Formula & Symmetry & Functional & Remark & Result \\
\hline
RbLiTl2BrCl3 & Pm & GGA-PBEsol & doubtful & reciprocal of the direction-averaged inverse hole effective mass 1.513 m₀ \\
IrCuSiS$_4$ & Imma & SOGGA & doubtful & reciprocal of the direction-averaged inverse hole effective mass 0.918 m₀ \\
Bi$_3$AsSe$_3$Te$_3$ & R3m & r2SCAN+rVV10 & - & reciprocal of the direction-averaged inverse hole effective mass 0.247 m₀ \\
HgMgLiSb & F-43m & GGA-PBEsol & doubtful: the gap is so narrow that the bands may be inverted & reciprocal of the direction-averaged inverse hole effective mass 0.074 m₀ \\
Ga$_6$PAs$_5$ & C222 & GGA-PBEsol & - & reciprocal of the direction-averaged inverse hole effective mass 0.094 m₀; polycrystalline shear modulus in the Voigt-Reuss-Hill approximation 44.75 GPa; aggregate Young's modulus Y (VRH) 111.1 GPa; ν (Hill average) 0.242; empirically estimated Vickers hardness 6.757 GPa \\
CuCs$_5$Sb$_2$ & R-3m & r2SCAN+D3(BJ)-ATM & - & reciprocal of the direction-averaged inverse hole effective mass 0.907 m₀ \\
SrNa$_2$GeCl$_6$ & R3 & BLYP & doubtful & reciprocal of the direction-averaged inverse hole effective mass 4.162 m₀ \\
HfHgO$_3$ & R-3c & vdW-DF2 & - & reciprocal of the direction-averaged inverse hole effective mass 3.643 m₀; polycrystalline shear modulus in the Voigt-Reuss-Hill approximation 72.04 GPa; aggregate Young's modulus Y (VRH) 187.7 GPa; highest zone-center phonon frequency of the computed cell 722.7 cm⁻¹; ν (Hill average) 0.303; polycrystalline longitudinal elastic wave velocity v$_l$ 5.029 km s⁻¹ \\
MgGa2Se2Te2 & P1 & r²SCAN & doubtful & reciprocal of the direction-averaged inverse hole effective mass 0.423 m₀ \\
Cu$_2$SiS$_2$Se & Imm2 & r²SCAN & doubtful & reciprocal of the direction-averaged inverse hole effective mass 1.101 m₀ \\
Mg2Cd2SeS3 & Pmm2 & r²SCAN & - & reciprocal of the direction-averaged inverse hole effective mass 0.506 m₀; highest zone-center phonon frequency of the computed cell 281.7 cm⁻¹; enthalpy of mixing ΔH$_{mix}$ from the Pmmn end members MgCdS$_2$ and MgCdSe$_2$ 12.90 meV atom⁻¹ \\
Ga$_3$In$_2$P$_5$ & R3m & GGA-PBEsol & - & reciprocal of the direction-averaged inverse hole effective mass 0.206 m₀; polycrystalline shear modulus in the Voigt-Reuss-Hill approximation 41.66 GPa; aggregate Young's modulus Y (VRH) 105.6 GPa; stiffness matrix element C11 136.2 GPa; stiffness matrix element C12 45.90 GPa \\
Al$_2$ScYN$_4$ & P2/m & GGA-PBEsol & - & reciprocal of the direction-averaged inverse hole effective mass 0.468 m₀; polycrystalline shear modulus in the Voigt-Reuss-Hill approximation 128.3 GPa; aggregate Young's modulus Y (VRH) 320.9 GPa; ν (Hill average) 0.250; polycrystalline longitudinal elastic wave velocity v$_l$ 8.954 km s⁻¹ \\
Ga$_2$CuLiSe$_4$ & I-4 & GGA-PBEsol & - & reciprocal of the direction-averaged inverse hole effective mass 0.328 m₀; polycrystalline shear modulus in the Voigt-Reuss-Hill approximation 23.24 GPa; aggregate Young's modulus Y (VRH) 60.89 GPa; stiffness matrix element C11 72.56 GPa; stiffness matrix element C12 42.36 GPa \\
Cu2ZnSiS3Te & Cm & r²SCAN & doubtful & reciprocal of the direction-averaged inverse hole effective mass 0.760 m₀ \\
CuK$_4$RbSb$_2$ & R-3m & vdW-DF3-opt1 & - & reciprocal of the direction-averaged inverse hole effective mass 0.867 m₀ \\
AlYO$_2$S & P4mm & LAK & doubtful & reciprocal of the direction-averaged inverse hole effective mass 0.862 m₀ \\
TaCuO$_3$ & R-3c & N12 & doubtful & reciprocal of the direction-averaged inverse hole effective mass 2.628 m₀ \\
AlAuSe$_2$ & R-3m & r²SCAN & - & reciprocal of the direction-averaged inverse hole effective mass 0.507 m₀ \\
IrPTe & Pmn21 & GGA-PBEsol & doubtful: the gap is so narrow that the bands may be inverted & reciprocal of the direction-averaged inverse hole effective mass 0.267 m₀ \\
HgCaBr$_2$ & R-3m & WC & - & reciprocal of the direction-averaged inverse hole effective mass 1.244 m₀; stiffness matrix element C11 24.21 GPa; stiffness matrix element C12 5.72 GPa; stiffness matrix element C13 1.65 GPa; stiffness matrix element C33 15.96 GPa \\
Sn$_6$SiO$_8$ & F-43m & DFT-LDA & doubtful & reciprocal of the direction-averaged inverse hole effective mass 0.630 m₀ \\
InRuBa$_2$O$_6$ & Fm-3m & PBEsol+U & not the ground state; doubtful & reciprocal of the direction-averaged inverse hole effective mass 2.056 m₀ \\
Ga$_2$MgSe$_2$STe & P1 & GGA-PBEsol & doubtful & reciprocal of the direction-averaged inverse hole effective mass 0.404 m₀ \\
C$_2$BiSbO$_6$ & R3m & r2SCAN+rVV10 & doubtful & reciprocal of the direction-averaged inverse hole effective mass 0.564 m₀ \\
ZnAl2O4 & Cmcm & PBEsol+D3 & - & reciprocal of the direction-averaged inverse hole effective mass 1.436 m₀ \\
Ga$_2$RbKF$_6$ & P1 & r²SCAN & doubtful & reciprocal of the direction-averaged inverse hole effective mass 5.116 m₀ \\
Al$_2$NP & P-4m2 & r2SCAN+D3(BJ) & - & reciprocal of the direction-averaged inverse hole effective mass 0.485 m₀ \\
AlAs2GaIn2Sb2 & P1 & r²SCAN & - & reciprocal of the direction-averaged inverse hole effective mass 0.093 m₀; highest zone-center phonon frequency of the computed cell 338.1 cm⁻¹; enthalpy of mixing ΔH$_{mix}$ from the I-4 end members In$_2$GaAlAs$_4$ and In$_2$GaAlSb$_4$ 15.02 meV atom⁻¹ \\
AgCNTe & Pnnm & WC & - & reciprocal of the direction-averaged inverse hole effective mass 0.465 m₀ \\
NaK$_3$SiCN$_4$ & Cm & HSE & doubtful & reciprocal of the direction-averaged inverse hole effective mass 3.712 m₀ \\
Cd3Zn2SeTe4 & R3m & TASK & - & reciprocal of the direction-averaged inverse hole effective mass 0.314 m₀ \\